First-principles data

Chlorine replacing sulfur in HfP<sub>2</sub>S<sub>6</sub> (space group Fdd2, orthorhombic) (site multiplicity 16, Wyckoff letter b, coordinates 0.01, 0.27, 0.33) was studied in r2SCAN+rVV10 with HSE06 band edges, where its (+/-) charge transition level above the VBM equals 1.49 eV and its (+/-) charge transition level below the CBM equals 1.76 eV.
Fluorine replacing selenium in Sc<sub>2</sub>Se<sub>3</sub> (space group C2/m, monoclinic) (4i site at (0.26, 0, 0.75)) was studied in r2SCAN with HSE06 band edges, where its (+/0) charge transition level above the VBM equals 1.39 eV and its (+/0) charge transition level below the CBM equals 0.01 eV.
A hafnium interstitial in Hf<sub>7</sub>ZrO<sub>16</sub> (space group P-1, triclinic) was studied in DD-RSH-CAM (remark: further charges may be stable), where its (+/0) charge transition level above the VBM equals 5.61 eV and its (+/0) charge transition level below the CBM equals 1.10 eV.
The lanthanum-lanthanum pair (La<sub>Hf</sub>–La<sub>Hf</sub>) in ferroelectric orthorhombic HfO<sub>2</sub> was studied in PBE0 (remark: the host may rearrange around La_Hf–La_Hf(+1)), where its (+/0) charge transition level above the VBM equals 1.07 eV.
Within DD-RSH-CAM, Se vacancy in Cu2B2SeS3 (space group C2) is found to have a (2+/0) charge transition level above the VBM of 1.01 eV, a (2+/0) charge transition level below the CBM of 1.88 eV, a (0/-) charge transition level above the VBM of 1.51 eV, a (0/-) charge transition level below the CBM of 1.38 eV, a (-/2-) charge transition level above the VBM of 2.29 eV and a (-/2-) charge transition level below the CBM of 0.60 eV.
Fluorine replacing oxygen in Lu<sub>3</sub>ScO<sub>6</sub> (space group R-3, rhombohedral) (frac. coords [0.03, 0.21, 0.4], Wyckoff symbol 18f) was studied in r2SCAN with HSE06 band edges, where its (+/0) charge transition level above the VBM equals 5.11 eV and its (+/0) charge transition level below the CBM equals 0.85 eV.
Within r²SCAN, the gallium-strontium pair (Ga<sub>Zr</sub>–Sr<sub>Zr</sub>) in monoclinic ZrO<sub>2</sub> (space group P2<sub>1</sub>/c, monoclinic) (remark: the host may rearrange around Ga_Zr–Sr_Zr(0); the host may rearrange around Ga_Zr–Sr_Zr(-1)) is found to have a (0/-) charge transition level above the VBM of 0.07 eV.
Within HSE, nitrogen replacing oxygen in CsLiSO<sub>4</sub> (space group Pnma, orthorhombic) (4c position, (x, y, z) = (0.27, 0.25, 0.73)) (remark: The perfect crystal gains by a distortion that a defect or a carrier set off in another calculation, so it is probably unstable at 0 K, and these numbers are for the undistorted form) is found to have a (+/0) charge transition level above the VBM of 1.32 eV, a (+/0) charge transition level below the CBM of 5.80 eV, a (0/-) charge transition level above the VBM of 3.29 eV and a (0/-) charge transition level below the CBM of 3.83 eV.
Oxygen replacing selenium in Sr<sub>2</sub>Si<sub>2</sub>Se<sub>5</sub> (space group P2<sub>1</sub>/c, monoclinic) (site multiplicity 4, Wyckoff letter e, coordinates 0.09 0.08 0.94) was studied in r2SCAN+rVV10 with HSE06 band edges, where its (0/2-) charge transition level above the VBM equals 2.26 eV and its (0/2-) charge transition level below the CBM equals 0.59 eV.
Antimony replacing tin in α-SnS (space group Pnma, orthorhombic) was studied in r2SCAN+rVV10 with HSE06 band edges (remark: further charges may be stable), where its (+/0) charge transition level above the VBM equals 1.17 eV and its (+/0) charge transition level below the CBM equals 0.00 eV.
Within r2SCAN with HSE06 band edges, aluminum replacing tin in BaSn(PO<sub>4</sub>)<sub>2</sub> (space group C2/m, monoclinic) (remark: further charges may be stable) is found to have a (0/-) charge transition level above the VBM of 1.78 eV and a (0/-) charge transition level below the CBM of 4.16 eV.
Platinum replacing silicon in beta-Si<sub>3</sub>N<sub>4</sub> was studied in DD-RSH-CAM, where its (2+/+) charge transition level above the VBM equals 0.27 eV, its (2+/+) charge transition level below the CBM equals 6.65 eV, its (+/0) charge transition level above the VBM equals 1.38 eV, its (+/0) charge transition level below the CBM equals 5.54 eV, its (0/-) charge transition level above the VBM equals 2.50 eV and its (0/-) charge transition level below the CBM equals 4.41 eV.